DFT results

[r2SCAN] Sr2IrZn2 in C2/m, #12: interband ε2 (0.5 eV) = 60, interband ε2 (0.75 eV) = 34, interband ε2 (1 eV) = 19, interband ε2 (1.25 eV) = 15, interband ε2 (1.5 eV) = 14, interband ε2 (2 eV) = 13
[r2SCAN] NbMnPt6 in P4/mmm, #123: interband ε2 (0.5 eV) = 24, interband ε2 (0.75 eV) = 37, interband ε2 (1 eV) = 48, interband ε2 (1.25 eV) = 45, interband ε2 (1.5 eV) = 37, interband ε2 (2 eV) = 40
[r2SCAN+rVV10] BaCa3Te4 in P63/mmc, #194: electrons per atom (filled shells, Ba 5p) = 6.0, band centre from the valence band top (filled shells, Ba 5p) = -13.08 eV, electrons per atom (filled shells, Te 5s) = 1.8, band centre from the valence band top (filled shells, Te 5s) = -10.00 eV, electrons per atom (filled shells, Te 5p) = 5.4, band centre from the valence band top (filled shells, Te 5p) = -1.60 eV
[r2SCAN] CaLaYAg in P4mm: plasma frequency = 2.06 eV, rms Fermi velocity = 2.41 ×10⁵ m/s, resistivity times mean free path = 31.3 ×10⁻¹⁶ Ω m², lowest plasma frequency = 1.34 eV, highest plasma frequency = 2.34 eV, resistivity times mean free path along best axis = 25.2 ×10⁻¹⁶ Ω m²
[r2SCAN] NiAuGa in Cmcm, #63 (remark: metallic, and in good metals electrons carry most of the heat): bulk over shear modulus = 3.29, longitudinal sound speed = 3.95 km/s, transverse sound speed = 1.84 km/s, mean sound speed = 2.07 km/s, Debye temperature = 252 K, minimum lattice thermal conductivity = 0.71 W/(m K)
[HSE06] Bi2Cu2Al2S3Cl8 in P63/m: computed band gap = 2.3 eV
[r2SCAN+rVV10] AgInGeSe4 in I-4, #82: volume = 27 Å³ per atom
[r2SCAN+rVV10] chromium selenide bromide in P3m1, #156: field gradient Vzz (Cr) = -0.143 ×10²¹ V/m², field gradient's asymmetry (Cr) = 0.00, quadrupole coupling size (Cr) = 0.519 MHz, highest NQR line (Cr) = 0.260 MHz, field gradient Vzz (Se) = -9.16 ×10²¹ V/m², field gradient's asymmetry (Se) = 0.00
[r2SCAN+U+rVV10] FrTi2Br7 in P21/m, #11: mean Bader basin volume (Fr) = 42.1 Å³, mean Bader basin volume (Ti) = 10.4 Å³, mean Bader basin volume (Br) = 35.9 Å³
[r2SCAN+rVV10] Ti3O5(OH)2 in C2/m: hole density of states mass = 14 m_e, effective density of valence states at 300 K = 1.4e+21 per cm³, distance to the next valence band = 0.00 eV
[r2SCAN] LiAl(SeO4)2 in C2/m: energy of formation = -1.5 eV per atom
[HSE06] K3LiNiO4 in C2/c: sizes of the largest moments within atomic spheres (Ni) = 1.11 μB, sizes of the largest moments within atomic spheres (O) = 0.20 μB